Computed values

With PBEsol on r2SCAN+rVV10 geometries, we obtain for a free-standing (001) film of 4 cation layers cut from polar orthorhombic (Pca21) ZrO2 (polar axis c, with 2 H2O taken up on each face per 27 Å² cell, faces named by its polarization as cut) (remark: the same calculation in r2SCAN+rVV10 missed its lab check; the film left that phase as it relaxed, and what it became depends on the search; rough, as the bare film leaves this phase) an integral adsorption energy per H2O, starting from the uncovered film (negative for exothermic uptake) of -1.366 eV.
With r2SCAN+rVV10, we obtain for a free-standing (101) film of 8 cation layers cut from polar orthorhombic (Pca21) HfO2 (polar axis c, with 5 H2O taken up on each face per 36 Å² cell) (remark: this method missed its lab check; includes the effect of the field from its faces' net charge; it may have no barrier to the lower form; only metastable) an integral adsorption energy per H2O, starting from the uncovered film (negative for exothermic uptake) of -1.336 eV.
With LDA on r2SCAN+rVV10 geometries, we obtain for an unsupported 6-cation-layer (001) slab cleaved from ferroelectric o-Hf0.5Zr0.5O2 (Pca21) (polar axis c, Hf and Zr in alternate planes, in-plane lattice relaxed, with areas as cut, with 1 × (OH⁻ added on the positive face and H⁺ added on the negative face) per 26 Å² cell) (remark: not checked against measurements; rough, as the bare film leaves this phase) an E_ads per charge pair put on the faces of the bare film by taking up H2O (negative if favourable) of 0.104 eV.